First-principles data

formula; symmetry; system; method; remark; defect formation energy at mid-gap [eV]
Cu2CdSnSe3S; Cm; Cd vacancy, in the growth that favours it most; r2SCAN with HSE06 band edges; further charges may be stable; 1.35
beta-Mo2HfO8; C2/c, monoclinic; H_i, in the growth that favours it most; r2SCAN with HSE06 band edges; -; -0.24